Simulation summary

Ga2O3 in the amorphous phase, O atom (of a hydroxyl; neighbours Ga at 1.87 Å (which has 4 O), Ga at 1.95 Å (5 O); H at 1.002 Å; 1.0 Å from the defect) at interstitial H (charge +1; as a hydroxyl; nearest metals Ga at 2.4 Å, Ga at 2.4 Å, Ga at 2.7 Å, Ga at 2.7 Å and Ga at 2.7 Å), spectrum broadened by 1 eV, photon energies calibrated using the experimental ZnO peak
functional: r2SCAN with a full core hole
remark: not checked against measurements; a learned potential made the glass
O K-edge absorption cross section at the 1st of 2 peaks: 1.04 Mb
peak absorption cross section at the oxygen K edge (2nd peak out of 2): 1.40 Mb

CHCHCHCHC adsorbed on the Al/Ni-terminated NiAl(110) surface
functional: RPBE//rev-vdW-DF2
remark: the same calculation in rev-vdW-DF2 missed its lab check
formation energy relative to CH4(g) and H2(g): 7.81 eV

amorphous In-Ga-Zn-O (In:Ga:Zn = 3:1:2), O atom (bonded to 1 In and 2 Ga at 1.86 to 2.17 Å), undefected host, quenched structure no. 1
functional: HSE06 on r2SCAN geometries
remark: such values missed their lab check; a learned potential made the glass
¹⁷O quadrupolar coupling constant C_Q: 6.62 MHz

hydroxylated α-Al2O3 (0001) facet with bridge-bonded OH at a surface concentration of 15.3/nm², Mo atom (in Cl4Mo; bonded to 4 Cl, and to O of the surface) of the adsorbed product of the step O-H* + MoCl5 → O-MoCl4* + HCl, adsorbed at an areal density of 0.73/nm²
functional: HSE06 ΔSCF on r2SCAN+rVV10 geometries
remark: its lab check passed, but had no case like this; its calibration, in a metal, may not carry over; the product may have lower forms; less sure, as electrons probably drifted into a level that the hole pulls down; about the mean of a spin-split line; functionals disagree widely; less sure for a transition metal in a compound
EB(Mo 3d5/2) (adsorbate-free surface E_vac = 0, calibrated to one experimental line): 236.68 eV